{"formula": "ordered In₀.₂₅Ga₀.₇₅Sb₀.₅As₀.₅", "sg": "Pmm2", "xc": "HSE06 hybrid DFT", "ΔH_mix relative to InGa₃As₄ (Pmm2) and InGa₃Sb₄ (Pmm2) [meV/atom]": 29.37}
{"formula": "ordered In₀.₂₅Ga₀.₇₅Sb₀.₇₅As₀.₂₅", "sg": "Pmm2", "xc": "HSE06 hybrid DFT", "ΔH_mix relative to InGa₃As₄ (Pmm2) and InGa₃Sb₄ (Pmm2) [meV/atom]": 26.05}